When an O atom (bonded to 2 In and 2 Ga; 3.38 Å from the defect) at an O vacancy holding one H (charge -1; as H on metal; the missing O was bonded to 1 In, 1 Ga and 2 Zn; nearest metals Zn at 1.8 Å, Zn at 1.9 Å, Ga at 2.1 Å, In at 2.4 Å and In at 3.4 Å) in amorphous In-Ga-Zn oxide (In:Ga:Zn = 2:3:1) is calculated with r²SCAN (remark: such values missed their lab check; a learned potential made the glass; metals trap two of the electrons, and in HSE06 such forms are almost never as stable as charge +1; the sign means little, as η is near 1), the quadrupole coupling C_Q of ¹⁷O is 2.22 MHz and the field-gradient asymmetry η is 0.95.
We ran HSE06 on r2SCAN geometries on an O atom (bonded to 2 In and 1 Ga; to 2 In and 2 Ga without the defect; 2.67 Å from the defect) at interstitial H (charge +1; as a hydroxyl; nearest metals Ga at 2.4 Å, In at 2.6 Å, In at 2.7 Å, In at 2.9 Å and Ga at 3.1 Å) in amorphous In-Ga oxide (In:Ga = 1:2) (remark: such values missed their lab check; a learned potential made the glass) and found that its quadrupole coupling C_Q of ¹⁷O is 5.09 MHz.
We ran LAK on r2SCAN geometries on an O atom (bonded to 2 In and 2 Zn; to 1 In and 3 Zn without the defect; 2.98 Å from the defect) at interstitial H (charge -1; as H on metal; nearest metals Zn at 1.6 Å, Zn at 1.7 Å, In at 2.9 Å, In at 3.3 Å and Zn at 3.6 Å) in amorphous In-Zn oxide (In:Zn = 2:1) (remark: such values missed their lab check; a learned potential made the glass; usually not the lowest form at this charge; includes a lasting rearrangement of the glass; the sign means little, as η is near 1) and found that its quadrupole coupling C_Q of ¹⁷O is -1.76 MHz.
We ran r²SCAN on an O atom (bonded to 3 Ga at 1.84 to 2.03 Å) (the higher in coupling of 2 such) in amorphous Ga-Zn-O with Ga:Zn = 5:1 (defect-free, quenched sample 4) (remark: such values missed their lab check; a learned potential made the glass) and found that its quadrupole coupling C_Q of ¹⁷O is 5.45 MHz and its field-gradient asymmetry η is 0.30.
We ran LAK on r2SCAN geometries on an O atom (bonded to 4 In; 3.84 Å from the defect) at an O vacancy holding one H (charge -1; as H on metal; the missing O was bonded to 4 In; nearest metals In at 1.9 Å, In at 2.0 Å, In at 2.3 Å, In at 2.9 Å and Zn at 3.7 Å) in amorphous In-Zn oxide (In:Zn = 5:1) (remark: such values missed their lab check; a learned potential made the glass; it may ionize in a larger cell; metals trap two of the electrons, and in HSE06 such forms are almost never as stable as charge +1) and found that its quadrupole coupling C_Q of ¹⁷O is -1.30 MHz.
When an O atom (bonded to 2 In and 1 Ga; 2.67 Å from the defect) at an O vacancy (charge 0; the missing O was bonded to 2 In and 2 Ga; nearest metals Ga at 1.6 Å, Ga at 1.7 Å, In at 2.6 Å, In at 2.8 Å and Ga at 3.4 Å) in amorphous In-Ga oxide (In:Ga = 2:1) is calculated with LAK on r2SCAN geometries (remark: such values missed their lab check; a learned potential made the glass; includes a lasting rearrangement of the glass), the quadrupole coupling C_Q of ¹⁷O is 4.68 MHz.
When an O atom (neighbours Ga at 1.81 Å (which has 4 O), Zn at 1.83 Å (3 O), Zn at 1.96 Å (4 O); 2.87 Å from the defect) at an O vacancy (charge +2; the missing O was bonded to 1 In, 1 Ga and 1 Zn; nearest metals Zn at 2.4 Å, Ga at 2.8 Å, In at 2.9 Å, Ga at 3.1 Å and Ga at 3.2 Å) in amorphous In-Ga-Zn oxide (In:Ga:Zn = 1:2:1) is calculated with r²SCAN (remark: such values missed their lab check; a learned potential made the glass), the quadrupole coupling C_Q of ¹⁷O is 5.61 MHz and the field-gradient asymmetry η is 0.28.
When an O atom (neighbours Zn at 1.95 Å (which has 4 O), Zn at 1.99 Å (3 O), In at 2.11 Å (5 O), In at 2.34 Å (6 O); 2.7 Å from the defect) at an O vacancy holding two H (charge 0; as two H on metals; the missing O was bonded to 1 In and 3 Zn; nearest metals Zn at 1.9 Å, Zn at 2.0 Å, In at 2.1 Å, Zn at 2.7 Å and Zn at 2.9 Å) in amorphous In-Zn oxide (In:Zn = 1:2) is calculated with LAK on r2SCAN geometries (remark: such values missed their lab check; a learned potential made the glass), the quadrupole coupling C_Q of ¹⁷O is 1.60 MHz and the field-gradient asymmetry η is 0.09.
We ran LAK on r2SCAN geometries on an O atom (bonded to 2 Ga and 1 Zn; 2.46 Å from the defect) at interstitial H (charge +1; as a hydroxyl; nearest metals Ga at 2.3 Å, Zn at 2.4 Å, Ga at 2.5 Å, Ga at 2.5 Å and Zn at 2.6 Å) in amorphous Ga-Zn-O with Ga:Zn = 2:1 (remark: such values missed their lab check; a learned potential made the glass) and found that its quadrupole coupling C_Q of ¹⁷O is 5.05 MHz.
When an O atom (bonded to 1 Ga and 2 Zn; to 1 Ga and 3 Zn without the defect; 2.89 Å from the defect) at an O vacancy holding one H (charge -1; as H on metal; the missing O was bonded to 1 Ga and 3 Zn; nearest metals Zn at 1.9 Å, Zn at 2.0 Å, Ga at 2.1 Å, Zn at 2.7 Å and Ga at 2.8 Å) in amorphous 1:3:6 indium-gallium-zinc oxide is calculated with r²SCAN (remark: such values missed their lab check; a learned potential made the glass; metals trap two of the electrons, and in HSE06 such forms are almost never as stable as charge +1), the quadrupole coupling C_Q of ¹⁷O is 4.03 MHz and the field-gradient asymmetry η is 0.48.
When an O atom (of a hydroxyl; neighbours Zn at 1.91 Å (which has 4 O), In at 2.18 Å (6 O); H at 0.973 Å; 0.97 Å from the defect) at interstitial H (charge +1; as a hydroxyl; nearest metals Zn at 2.4 Å, Ga at 2.6 Å, In at 2.7 Å, Ga at 2.9 Å and Ga at 3.3 Å) in amorphous 1:4:1 indium-gallium-zinc oxide is calculated with LAK on r2SCAN geometries (remark: such values missed their lab check; a learned potential made the glass), the quadrupole coupling C_Q of ¹⁷O is -6.42 MHz and the field-gradient asymmetry η is 0.66.
We ran HSE06 on r2SCAN geometries on an O atom (bonded to 2 In and 1 Ga; 2.78 Å from the defect) at an O vacancy with one H 3.2 Å away (charge -1; as H on metal; the missing O was bonded to 3 In and 1 Ga; the metals nearest to the vacant site are Zn at 1.4 Å, In at 1.8 Å, In at 2.3 Å, Ga at 3.0 Å and Ga at 3.5 Å) in low-density amorphous InGaZnO4 (5.53 g/cm³) (remark: such values missed their lab check; a learned potential made the glass; metals trap two of the electrons, and in HSE06 such forms are almost never as stable as charge +1; includes a lasting rearrangement of the glass; the sign means little, as η is near 1) and found that its quadrupole coupling C_Q of ¹⁷O is -4.82 MHz.
We ran r²SCAN on an O atom (bonded to 1 Ga and 2 Zn; to 1 Ga and 3 Zn without the defect; 3.46 Å from the defect) at an O vacancy holding two H (charge 0; as two H on metals; the missing O was bonded to 1 Ga and 3 Zn; nearest metals Zn at 2.0 Å, Ga at 2.2 Å, Zn at 2.3 Å, Zn at 2.3 Å and Ga at 3.3 Å) in amorphous Ga-Zn-O with Ga:Zn = 1:2 (remark: such values missed their lab check; a learned potential made the glass) and found that its quadrupole coupling C_Q of ¹⁷O is -2.57 MHz and its field-gradient asymmetry η is 0.23.
When an O atom (bonded to 2 In and 1 Ga; 3.36 Å from the defect) at an O vacancy holding one H (charge +1; as H on metal; the missing O was bonded to 1 In and 2 Ga; nearest metals Ga at 1.7 Å, Ga at 1.8 Å, In at 2.6 Å, Ga at 3.3 Å and In at 3.7 Å) in amorphous In-Ga-O with In:Ga = 1:5 is calculated with HSE06 on r2SCAN geometries (remark: such values missed their lab check; a learned potential made the glass), the quadrupole coupling C_Q of ¹⁷O is 5.58 MHz.
When an O atom (bonded to 2 In and 1 Ga at 1.81 to 2.18 Å) in amorphous 3:1:1 indium-gallium-zinc oxide (defect-free, quenched sample 6) is calculated with HSE06 on r2SCAN geometries (remark: such values missed their lab check; a learned potential made the glass), the quadrupole coupling C_Q of ¹⁷O is 5.10 MHz.
When an O atom (bonded to 3 In; 2.85 Å from the defect) at interstitial H (charge -1; as a hydroxyl; nearest metals In at 2.7 Å, In at 2.8 Å, In at 2.9 Å, In at 3.2 Å and In at 3.7 Å) in amorphous In2O3 (a-In2O3) is calculated with r²SCAN (remark: such values missed their lab check; a learned potential made the glass; metals trap two of the electrons, and in HSE06 such forms are almost never as stable as charge +1), the quadrupole coupling C_Q of ¹⁷O is 4.66 MHz and the field-gradient asymmetry η is 0.45.
We ran HSE06 on r2SCAN geometries on an O atom (bonded to 3 In and 1 Zn; 3.96 Å from the defect) at interstitial H (charge +1; as a hydroxyl; nearest metals Ga at 2.7 Å, In at 2.7 Å, In at 2.8 Å, In at 2.9 Å and In at 3.0 Å) in amorphous In-Ga-Zn oxide (In:Ga:Zn = 4:1:1) (remark: such values missed their lab check; a learned potential made the glass; includes a lasting rearrangement of the glass) and found that its quadrupole coupling C_Q of ¹⁷O is -4.18 MHz.
When an O atom (bonded to 1 In, 1 Ga and 2 Zn at 1.88 to 2.19 Å) in amorphous 2:1:3 indium-gallium-zinc oxide (defect-free, quenched sample 6) is calculated with r²SCAN (remark: such values missed their lab check; a learned potential made the glass), the quadrupole coupling C_Q of ¹⁷O is -2.48 MHz and the field-gradient asymmetry η is 0.14.
When an O atom (bonded to 3 Ga; 3.90 Å from the defect) at an O vacancy holding one H (charge -1; as H on metal; the missing O was bonded to 3 Ga; nearest metals Ga at 1.6 Å, Ga at 1.9 Å, Ga at 2.1 Å, Ga at 3.2 Å and Ga at 3.4 Å) in amorphous Ga2O3 (a-Ga2O3) is calculated with HSE06 on r2SCAN geometries (remark: such values missed their lab check; a learned potential made the glass; metals trap two of the electrons), the quadrupole coupling C_Q of ¹⁷O is 6.53 MHz.
When an O atom (bonded to 2 In, 1 Ga and 1 Zn; 2.50 Å from the defect) at interstitial H (charge -1; as H on metal; nearest metals Ga at 1.7 Å, Ga at 1.9 Å, Ga at 2.8 Å, Ga at 2.9 Å and In at 3.3 Å) in amorphous In-Ga-Zn oxide (In:Ga:Zn = 3:2:1) is calculated with LAK on r2SCAN geometries (remark: such values missed their lab check; a learned potential made the glass; usually not the lowest form at this charge), the quadrupole coupling C_Q of ¹⁷O is -1.96 MHz.
When an O atom (neighbours Zn at 1.88 Å (which has 4 O), Zn at 1.95 Å (4 O), Zn at 1.99 Å (4 O), Zn at 2.02 Å (4 O); 2.68 Å from the defect) at an O vacancy with one H 2.3 Å away (charge -1; as H on metal; the missing O was bonded to 2 Ga and 1 Zn; the metals nearest to the vacant site are Ga at 1.6 Å, Ga at 1.8 Å, Zn at 2.5 Å, Zn at 2.9 Å and Zn at 3.3 Å) in amorphous Ga-Zn-O with Ga:Zn = 1:5 is calculated with LAK on r2SCAN geometries (remark: such values missed their lab check; a learned potential made the glass; metals trap two of the electrons, and in HSE06 such forms are almost never as stable as charge +1), the quadrupole coupling C_Q of ¹⁷O is 2.14 MHz and the field-gradient asymmetry η is 0.59.
When an O atom (bonded to 1 In, 1 Ga and 1 Zn; 3.72 Å from the defect) at an O vacancy holding two H (charge +2; as one H on metal and a hydroxyl; the missing O was bonded to 2 In and 1 Zn; nearest metals In at 1.8 Å, Zn at 2.5 Å, Zn at 2.7 Å, In at 2.8 Å and Zn at 3.2 Å) in amorphous 2:1:2 indium-gallium-zinc oxide is calculated with LAK on r2SCAN geometries (remark: such values missed their lab check; a learned potential made the glass; the structure isn't a minimum in HSE06; includes a lasting rearrangement of the glass), the quadrupole coupling C_Q of ¹⁷O is 5.24 MHz.
When an O atom (neighbours Ga at 1.90 Å (which has 4 O), Zn at 2.06 Å (4 O), In at 2.10 Å (6 O), In at 2.45 Å (6 O); 3.74 Å from the defect) at interstitial H (charge -1; as H on metal; nearest metals Zn at 1.7 Å, In at 1.8 Å, In at 2.8 Å, In at 2.8 Å and Ga at 3.4 Å) in amorphous 3:1:2 indium-gallium-zinc oxide is calculated with LAK on r2SCAN geometries (remark: such values missed their lab check; a learned potential made the glass; usually not the lowest form at this charge), the quadrupole coupling C_Q of ¹⁷O is 3.18 MHz and the field-gradient asymmetry η is 0.38.
We ran HSE06 on r2SCAN geometries on an O atom (bonded to 3 In and 1 Ga; to 1 In and 2 Ga without the defect; 3.60 Å from the defect) at interstitial H (charge -1; as a hydroxyl; nearest metals Ga at 2.5 Å, In at 2.5 Å, In at 2.7 Å, In at 2.7 Å and In at 2.8 Å) in amorphous In-Ga-O with In:Ga = 1:1 (remark: such values missed their lab check; a learned potential made the glass; it may ionize in a larger cell; metals trap two of the electrons, and in HSE06 such forms are almost never as stable as charge +1; includes a lasting rearrangement of the glass) and found that its quadrupole coupling C_Q of ¹⁷O is -2.94 MHz.
When an O atom (bonded to 1 In and 3 Zn; 3.94 Å from the defect) at interstitial H (charge -1; as a hydroxyl; nearest metals Zn at 2.5 Å, Zn at 2.6 Å, Zn at 2.7 Å, Zn at 2.7 Å and Zn at 2.8 Å) in amorphous In-Zn oxide (In:Zn = 1:3) is calculated with r²SCAN (remark: such values missed their lab check; a learned potential made the glass; it may ionize in a larger cell; metals trap two of the electrons, and in HSE06 such forms are almost never as stable as charge +1; includes a lasting rearrangement of the glass), the quadrupole coupling C_Q of ¹⁷O is -1.40 MHz and the field-gradient asymmetry η is 0.77.
When an O atom (of a hydroxyl; neighbours Ga at 1.95 Å (which has 6 O), In at 2.18 Å (6 O); H at 0.984 Å; 0.98 Å from the defect) at two interstitial H from a split H2 (charge 0; as one H on metal and a hydroxyl; the metals nearest to either H are In at 1.9 Å, In at 2.4 Å, Ga at 2.4 Å, In at 2.5 Å and In at 2.9 Å) in amorphous In-Ga-O with In:Ga = 3:1 is calculated with LAK on r2SCAN geometries (remark: such values missed their lab check; a learned potential made the glass), the quadrupole coupling C_Q of ¹⁷O is 5.98 MHz and the field-gradient asymmetry η is 0.85.
We ran HSE06 on r2SCAN geometries on an O atom (bonded to 2 Ga and 1 Zn; 3.10 Å from the defect) at interstitial H (charge +1; as a hydroxyl; nearest metals Ga at 2.4 Å, Zn at 2.6 Å, Zn at 2.9 Å, Ga at 3.2 Å and Zn at 3.2 Å) in amorphous Ga-Zn-O with Ga:Zn = 1:1 (remark: such values missed their lab check; a learned potential made the glass; includes a lasting rearrangement of the glass) and found that its quadrupole coupling C_Q of ¹⁷O is 5.73 MHz.
We ran HSE06 on r2SCAN geometries on an O atom (bonded to 2 In and 2 Zn; 3.53 Å from the defect) at interstitial H (charge +1; as a hydroxyl; nearest metals Zn at 2.4 Å, Ga at 2.6 Å, Zn at 2.6 Å, Zn at 2.7 Å and In at 2.8 Å) in amorphous In-Ga-Zn oxide (In:Ga:Zn = 5:1:6) (remark: such values missed their lab check; a learned potential made the glass) and found that its quadrupole coupling C_Q of ¹⁷O is -2.23 MHz.
We ran HSE06 on r2SCAN geometries on an O atom (bonded to 3 In at 2.08 to 2.15 Å) in amorphous In-Zn-O with In:Zn = 1:1 (defect-free, quenched sample 6) (remark: such values missed their lab check; a learned potential made the glass) and found that its quadrupole coupling C_Q of ¹⁷O is 5.76 MHz.
We ran HSE06 on r2SCAN geometries on an O atom (bonded to 1 Ga and 3 Zn; 3.99 Å from the defect) at an O vacancy (charge 0; the missing O was bonded to 1 In and 2 Ga; nearest metals Ga at 1.8 Å, In at 1.8 Å, Ga at 2.8 Å, Ga at 3.3 Å and Zn at 3.3 Å) in amorphous In-Ga-Zn oxide (In:Ga:Zn = 1:3:2) (remark: such values missed their lab check; a learned potential made the glass) and found that its quadrupole coupling C_Q of ¹⁷O is 3.11 MHz.